r2SCAN+rVV10 run on Ba3ScTe8Y3 [R-3m] finished: R(450 nm) = 28 %, R(550 nm) = 22 %, R(633 nm) = 18 %, R(650 nm) = 17 %
DFT-r2SCAN run on AlCu5Sc6 [Cmmm] finished: R(450 nm) = 38 %, R(550 nm) = 41 %, R(633 nm) = 45 %, R(650 nm) = 46 %
DFT-r2SCAN run on AgIrScY [F-43m] finished: R(450 nm) = 37 %, R(550 nm) = 45 %, R(633 nm) = 47 %, R(650 nm) = 47 %
DFT-r2SCAN run on FePd2 [Immm] finished: R(450 nm) = 64 %, R(550 nm) = 66 %, R(633 nm) = 64 %, R(650 nm) = 64 %
DFT-r2SCAN run on AuIn3La4 [P4/mmm] finished: R(450 nm) = 57 %, R(550 nm) = 62 %, R(633 nm) = 61 %, R(650 nm) = 60 %
DFT-r2SCAN run on Ba2MgZn [P4/mmm] finished: R(450 nm) = 53 %, R(550 nm) = 62 %, R(633 nm) = 50 %, R(650 nm) = 48 %
DFT-r2SCAN run on AuNb4Ta [P2/m] finished: R(450 nm) = 56 %, R(550 nm) = 62 %, R(633 nm) = 65 %, R(650 nm) = 65 %
DFT-r2SCAN run on In3Ir2Sr3 [C2/m] finished: R(450 nm) = 44 %, R(550 nm) = 47 %, R(633 nm) = 53 %, R(650 nm) = 54 %